First-principles data

TASK on r2SCAN+rVV10 geometries predicts that a polar Pca2_1 Hf$_{0.5}$Zr$_{0.5}$O$_{2}$(001) slab between the (110) faces of two molybdenum electrodes shorted together (8 cation planes thick, ordered alloy, bcc Mo strained to fit the film, abrupt single-domain model, polarization counted from cubic fluorite, with 1/2 N added for each outermost cation at its top interface, polarized away from the top interface) (remark: not checked against measurements) has an n-type Schottky barrier shift at the top interface with respect to the stoichiometric case of -0.11 eV.
r2SCAN+rVV10 predicts that a polar Pca2_1 Hf$_{0.5}$Zr$_{0.5}$O$_{2}$(111) slab between the (0001) faces of two ruthenium electrodes shorted together (6 cation planes thick, ordered alloy, hcp Ru strained to fit the film, abrupt single-domain model, polarization counted from cubic fluorite, with La in place of all the outermost cations and 1/2 O removed for each outermost cation at its top interface, polarized toward the top interface) (remark: not checked against measurements) has an n-type Schottky barrier shift at the top interface with respect to the stoichiometric case of 0.17 eV.
LDA on r2SCAN+rVV10 geometries gives a shorted capacitor of polar (Pca21) Hf0.5Zr0.5O2 (001) between W(110) electrodes (8 cation planes thick, ordered alloy, bcc W strained to fit the film, abrupt single-domain model, polarization counted from cubic fluorite, with W in place of all the outermost cations and 1 O added for each outermost cation at its top interface, polarized away from the top interface) (remark: not checked against measurements; the film became distorted at an interface) an n-type Schottky barrier shift at the top interface with respect to the stoichiometric case of 0.62 eV.
TASK on r2SCAN+rVV10 geometries gives a polar Pca2_1 Hf$_{0.5}$Zr$_{0.5}$O$_{2}$(001) slab between the Ti faces of two TiN(111) electrodes shorted together (8 cation planes thick, ordered alloy, rock-salt TiN strained to fit the film, abrupt single-domain model, polarization counted from cubic fluorite, with 1 O removed for each outermost cation at its top interface, polarized away from the top interface) (remark: not checked against measurements; the film became distorted at an interface; the reference film became distorted at an interface) an n-type Schottky barrier shift at the top interface with respect to the stoichiometric case of 0.27 eV.